Calculated properties

[HISS] H_i near the SiO2/4H-SiC(0001) and (000-1) interfaces (structure model 3), 4.9 Å into the 4H-SiC from interface 1, the Si face, (0001), of 4H-SiC against SiO2, bonded to 1 C + 1 Si at charge +1, bonded to 3 Si at charge -1 (remark: one site in one model; the same calculation in HSE06 missed its lab check): defect level (+1/-1) above EV of 4H-SiC = 2.19 eV